At the GGA-PBEsol level, RhCo (#221) shows a spin polarisation near the Fermi level of -57.00 %.

According to MACE-MPA-0 (machine-learned potential), Pb₂TiTaO₆ (#123) (-0.8% uniaxial strain along [110]) has a volume of 13.2 Å³/atom.

According to DFT-LDA, Sb5AsSe3Te3 (P3m1) has a volume of 27.7 Å³/atom.

At the PBEsol0 level, ordered Hf₀.₅Zr₀.₅GeO₄ (#8) shows a theoretical smallest direct gap of 6.141 eV.